{"formula": "O8 Sr2 Ti3", "sg": "Cmmm", "xc": "r²SCAN+U", "formation energy per atom [eV/atom]": -3.38}
{"formula": "Cr5 Si1", "sg": "Cmmm", "xc": "r2SCAN", "density [g/cm³]": 6.49, "ΔE vs. competing phases [meV/atom]": 46, "Fermi-level density of states [per eV per atom]": 0.77}